## Ti8Al4C3O in P-3m1, #164
DFT (r2SCAN) results
phonon mean-free-path at a normalised accumulated thermal conductivity of 0.5 at 300 K (Peierls–Boltzmann equation, r²SCAN): 34.7 nm
four-phonon scattering rate of heat-carrying phonons normalized to their total rate at 300 K (Boltzmann equation, r2SCAN functional): 12.2 %